DFT results

DFT (r2SCAN) run on CGa2V2 (P-3m1, #164) finished: D_calc = 6.56 g/cm3, atomization energy per atom = 4.87 eV atom⁻¹, density of states at the Fermi energy = 0.779 per eV per atom
DFT (r2SCAN) run on Co2O12Te3 (Cmm2, #35) finished: D_calc = 5.99 g/cm3, energy above the convex hull of competing phases = 114 meV/atom, atomization energy per atom = 3.92 eV atom⁻¹
r²SCANh run on N2TaY (P6_3/mmc, #194) finished: D_calc = 10.32 g/cm3, energy above the convex hull of competing phases = 28 meV/atom
DFT (r2SCAN) run on Ta6Ni16Ga4Ge3 (I4/mmm) finished: D_calc = 11.49 g/cm3, energy above the convex hull of competing phases = 22 meV/atom, atomization energy per atom = 5.38 eV atom⁻¹, density of states at the Fermi energy = 0.52 per eV per atom